Ti3Cr5 (Im-3m) / LDA (remark: doubtful: the smearing may have much effect on the result) / maximum local spin moment 0.000 μ_B
Ba3PAs (Cmmm), substitutional Sn on the As site (4-fold site), substitution level 1/6 / GGA-PBEsol (remark: doubtful: it relaxed to a cell whose proportions differ from the given one's by over 8%) / total spin moment per cell 0.753 μ_B / maximum local spin moment 0.307 μ_B
rhombohedral Ir3Te8 / r²SCAN / a-axis length 9.255 Å / unit-cell parameter c 11.11 Å
PdCu2 (I4/mmm) / HSE / N(E) within ~0.2 eV of EF 0.187 states/eV per atom / Fermi velocity averaged over the Fermi surface 11.94 10⁵ m/s
ScCoH3 (Cmcm), (100) surface plane, slab thickness = 6.9 Å / LDA / VBM depth below vacuum 3.4 eV
Hg3Zn5Te8 (Cm), neutral Te vacancy (site 3 of 6), 32-atom cell, from the pure elements / HSE (remark: doubtful: it includes the strain energy of another functional's geometry) / ΔEf 3.3 eV
Ti3Cu2Ga (P4/mmm) / GGA-PBEsol (remark: without LO-TO splitting) / maximum zone-center phonon frequency (no LO-TO splitting) 262 cm-1
Co3Ga2Al (P4/mmm), neutral Co-on-Al antisite, supercell size: 24 atoms / r²SCAN (remark: doubtful) / N(E) within ~0.4 eV of EF 0.424 states/eV per atom / degree of spin polarisation around EF -2.42 % / total spin moment per cell 5.682 μ_B / maximum local spin moment 2.198 μ_B